Calculated properties

Crystal  Symmetry  System  Method  Remark  Segregation energy to the dislocation with E_F at VBM + 0.72 eV, sign chosen so that positive means attraction [eV]  Segregation energy to the dislocation with E_F at VBM + 2.96 eV, sign chosen so that positive means attraction [eV]
SiC  P63mc  Si on C's site at the Si core of the basal 30° Shockley partial, 4H polytype, Burgers vector 1/3⟨1-100⟩, line along ⟨11-20⟩, glide plane (0001), core structure: glide set, with its core atoms paired along the line, one defect per 12.3 Å of line  HSE06 on r²SCAN geometries  the same calculation in r2SCAN missed its lab check in Si  1.41  1.41